compound & symmetry & system & method & shortest interatomic distance from Be in the bulk crystal (charge state -1) [Å] & Löwdin atomic charge on Be in the bulk (q = -1) [e] \\
\hline
hexagonal aluminum nitride AlN & P6$_3$mc & Be_Al at a c-type screw threading dislocation, b = [0001], line direction [0001], lowest-energy core found, one defect every 10.0 Å along the line & r²SCAN & 1.82 & 1.57 \\